Calculated properties

[r²SCAN+rVV10] amorphous La2Si2O7, reaction La-O + HF → La-F + H-O of one molecule with one La-O bond, at one 2.46 Å bond picked as typical, with the attacked La bonded to 6 O, and the leaving O to 1 Si and 2 La at angles of 120° and 132° to the bond, in the product (remark: a learned potential made the glass; other bonds change too; the molecule falls apart with no barrier): La–O distance (attacked atom to leaving atom) = 3.00 Å, separation between the La under attack and the incoming molecule's F = 2.51 Å, distance of the transferred hydrogen atom from the molecule's fluorine atom = 1.30 Å, d(O_leaving–H_transferred) = 1.03 Å